Computed values

PBEsol predicts that interstitially dissolved O at the Σ5 (310)[001] symmetric tilt GB of fcc Cu (one O atom per 0.20 nm² of boundary, pulled along its normal at 0 K with the lateral lattice held, 40-site bicrystal 3.6 Å across at its narrowest with boundaries 12 Å apart, strain counted from the clean bicrystal's length, tension positive) has a normal stress at 15.75% strain of 11.6 GPa, a normal stress at 16.5% strain of 11.1 GPa, a normal stress at 18% strain of 11.3 GPa and a normal stress at 21% strain of 12.2 GPa.